{"compound": "germanium (Ge)", "system": "substitutional B atom complexed with an interstitial H atom, at the measured lattice, charge 0, C3v symmetry, local vibrational mode: the 2nd highest of 4, 2-fold degenerate", "method": "r²SCAN", "ω_harm [1/cm]": 578, "harmonic frequency calculated in the 64-atom host supercell with one k-point [1/cm]": 601, "harmonic vibrational frequency of the deuterated defect (H → D) [1/cm]": 573, "harmonic LVM frequency for ¹⁰B instead of ¹¹B at the defect B site [1/cm]": 603}